{"formula": "Hf2ThN2", "sg": "R-3m, No. 166", "xc": "r²SCAN", "density ρ [g/cc]": 12.66, "energy above the lowest-energy combination of other phases [meV per atom]": 93, "E_coh [eV/atom]": 7.09, "D(EF) [per eV per atom]": 0.61}
{"formula": "LiF", "sg": "Fm-3m, No. 225", "xc": "PBE0", "formation energy [eV/atom]": -3.07, "experiment": "formation enthalpy -145.7 kcal/mol (298 K)"}
{"formula": "CaMnNH", "sg": "P4/nmm", "xc": "r2SCAN+rVV10", "largest local moment [μ_B]": 3.20, "μ0M [T]": 0.00, "energy of the lowest non-ferromagnetic order relative to the ferromagnetic state [meV per magnetic atom]": -638.1}
{"formula": "Ba3Ge2O4Te3", "sg": "R3m", "xc": "G0W0 with the Bethe-Salpeter equation (from r2SCAN)", "computed optical band gap (G0W0-BSE) [eV]": 2.65, "lowest zero-momentum exciton energy EX (G0W0/BSE) [eV]": 2.65, "computed Eb of the optical-gap exciton [eV]": 0.44, "experiment": "band gap 2.08 eV (trigonal)"}
{"formula": "Fe4YSr3O12", "sg": "Amm2, No. 38", "xc": "r2SCAN+U", "magnetic moment per atom [μB per atom]": 0.36}
{"formula": "SnGaCsTe4", "sg": "C2, No. 5", "xc": "r2SCAN+rVV10", "density ρ [g/cc]": 4.85, "energy above the lowest-energy combination of other phases [meV per atom]": 22, "E_coh [eV/atom]": 3.04}
{"formula": "KPF6", "sg": "R-3, No. 148", "xc": "HSE06", "computed electronic band gap [eV]": 10.29}
{"formula": "CrFeMn2O6", "sg": "R3, No. 146", "case": "transition: Curie", "xc": "r2SCAN linear response", "paramagnetic Curie temperature θp from linear-response theory [K]": -615, "energy width of the spin-wave dispersion from a linear-response (LR) calculation [meV]": 137, "Dsw (linear response) [meV Å²]": 513}